Calculated properties

CCSD(T)//ωB97X-D3(BJ) run on dissociative electron attachment to gas-phase FeCl2(CO)2 yielding Cl⁻ and FeCl(CO)2 (remark: not checked against measurements; a ground state's spin is unsure) finished: 0 K thermochemical threshold energy = -0.02 eV
r2SCAN-D4//ωB97X-D3(BJ) run on gas-phase ion-pair formation e⁻ + TiCl3(hmds) → TiCl2(hmds)⁺ (rearranged) + Cl⁻ + e⁻, hmds: bis(trimethylsilyl)amido (remark: not checked against measurements) finished: 0 K thermochemical threshold energy = 6.92 eV
CCSD(T)//ωB97X-D3(BJ) run on gas-phase electron-impact dissociative ionization MoCl5(SH) + e⁻ → Cl⁺ + MoCl4(SH) + 2e⁻ (remark: not checked against measurements; some of this molecule's thresholds have a large triples correction) finished: 0 K thermochemical threshold energy = 14.04 eV
r2SCAN-D4//ωB97X-D3(BJ) run on gas-phase ion-pair formation e⁻ + TiPh(OMe)3 → Ti(OMe)3⁺ + Ph⁻ + e⁻ (remark: not checked against measurements) finished: 0 K thermochemical threshold energy = 8.40 eV